Computed values

compound; space group; theory; result; experiment
ordered Hg₂AsI₀.₅Br₀.₅; Pmma, no. 51; r2SCAN+rVV10; mean atomic volume 31.9 A^3/atom; -
Cs₂S₃ (dicesium trisulfide); Cmc2₁, no. 36; r2SCAN+rVV10; "lowest Γ-point optical vibrational wavenumber 30 cm-1; ω_max(Γ) with LO–TO splitting 466 cm-1; average polar-mode frequency ⟨ω⟩ 69 cm-1"; -
hafnium titanium antimonide Hf₂TiSb; Cmcm, no. 63; r²SCAN; "spin polarization of the current (negative for minority spin) -10 %; smallest principal plasma frequency 2.34 eV; largest plasma energy ħω_p along any direction 3.44 eV; resistivity–mean free path product 20.4 10⁻¹⁶ Ω m²; resistivity × electron MFP, best axis 14.3 10⁻¹⁶ Ω m²; ρλ figure of merit along the least favorable axis 33.1 10⁻¹⁶ Ω m²"; -
In2IBr; Fm-3m; r2SCAN+rVV10; "ρ 5.46 g/cm^3; energy above the convex hull of competing phases 64 meV atom⁻¹; cohesive energy Ec 2.62 eV per atom"; -
calcite-type GaBO3; R-3c; r²SCAN; "hole effective mass in the heaviest direction 3.39 mₑ; separation ΔE between the top valence band and the next lower band at the hole band edge 0.00 eV; minimum CB to CB+1 separation ΔE_min around the CBM 2.19 eV; smallest energy separation to the next band among states near the valence band maximum 0.00 eV; energy of the lowest opposite-spin conduction state above the conduction band minimum 0.00 eV; absolute VBM offset between spin channels 0.00 eV"; -
Heusler Co₂MnSb; Fm3̄m, no. 225; r²SCAN; "largest local moment 3.60 μ_B; magnetization 1.31 T; energy of the lowest non-ferromagnetic order relative to the ferromagnetic state 210 meV per magnetic atom"; -
AuSe₆Cl₂; P1̄, no. 2; rev-vdW-DF2; enthalpy of formation -0.12 eV per atom; -
Sm3NbO7; Amm2; r²SCAN; mean atomic volume 14.0 A^3/atom; -
Lu2IrH2; I4/mmm; phonons alone in r2SCAN, at 300 K; electronic mean free path ℓ at T = 300 K 18.6 nm; -
cesium lutetium tin oxide CsLuSn₂O₆; P6₃/mcm, no. 193; r²SCAN; total magnetic moment per atom 0.00 μ_B/atom; -
GaPO₄ (gallium phosphate); Imma, no. 74; r²SCAN; static εr 6.9; GaPO4 (low-temperature form, point group 32, P3121): static permittivity 6.1 (single crystal, along a, 298 K, unclamped, at 1 kHz)
rubidium silver niobium oxide RbAg₃Nb₄O₁₂; Cm, no. 8; r²SCAN; mean atomic volume 15.4 A^3/atom; -
lithium platinum hydride LiPtH₂; R3̄m, no. 166; GGA-PBEsol; ρ(300 K) with SOC for 8 nm × 8 nm wire 9.7 micro-ohm cm; -
lenaite (silver iron sulfide); -; r²SCAN; effective mass of electrons 1.43 mₑ; -
platinum indium antimonide Pt₂InSb; Pmma, no. 51; r²SCAN; enthalpy of formation -0.58 eV per atom; -
YB3O6; Pbcn; r2SCAN+rVV10; calculated band gap 6.03 eV; -
CaCd(SeCN)₄; C2, no. 5; r²SCAN; static εr 8.7; -
MnGeP2; I-42d; r²SCAN; "conduction-band density of states effective mass 0.78 mₑ; lightest principal electron mass 0.61 mₑ; effective electron mass mn* in the direction of largest mass 1.41 mₑ; energy separation to the next conduction band at the CBM 0.14 eV; DOS effective mass md* for holes 3.00 mₑ; smallest principal effective mass of holes 0.99 mₑ"; -
lithium strontium arsenide LiSrAs; Pnma, no. 62; r2SCAN+rVV10, averaged at 300 K; average hole effective mass 0.49 mₑ; -
magnesium nickel germanide MgNiGe; P4/nmm, no. 129; r²SCAN; calculated band gap 0.00 eV; -
YCu4Al8; I4/mmm; r²SCAN; "modulus of rigidity (G) 73 GPa; elastic modulus (E) 180 GPa"; -
rock salt cesium hydride; -; QSGW with the vertex; "fundamental gap from vertex-corrected quasiparticle self-consistent GW 4.56 eV; lowest direct QP bandgap (QSGW incl. vertex correction) 4.56 eV"; band gap 4.4 eV (at zero pressure)
InAlO2; P213; HSE; "calculated direct gap Eg^dir 2.88 eV; ρ 4.45 g/cm^3; energy above the convex hull of competing phases 223 meV atom⁻¹"; -
Pa-Pd-Bi compound Pa₂Pd₂Bi; P4/mbm, no. 127; r2SCAN+rVV10; enthalpy of formation -0.45 eV per atom; -